Simulation summary

Sn3SbTe2 (space group Immm)
functional: r²SCAN+rVV10
unscreened plasma energy of free electrons: 5.15 eV
least unscreened plasma energy over polarisations: 4.46 eV
lowest plasmon: 14.92 eV
plasmonic quality −ε1/ε2 at 633 nm: 0.65
sunlight absorbed by an opaque piece: 28 %
daylight through a 10 nm film: 11 %

Mg4NiBi (space group C2/c)
functional: DFT-r2SCAN
unscreened plasma energy of free electrons: 3.17 eV
least unscreened plasma energy over polarisations: 2.40 eV
lowest plasmon: 12.02 eV
plasmonic quality −ε1/ε2 at 633 nm: 0.03
sunlight absorbed by an opaque piece: 41 %
daylight through a 10 nm film: 20 %